[DFT (r2SCAN)] Li2Rh (R32): compression modulus = 75 GPa
[r²SCAN+rVV10] LiNbO2 (R3m, no. 160): compression modulus = 167 GPa
[DFT (r2SCAN)] Ag4AsPSe6 (Cm, no. 8): compression modulus = 41 GPa
[DFT (r2SCAN)] CuBeSi3As5 (P1, no. 1): compression modulus = 83 GPa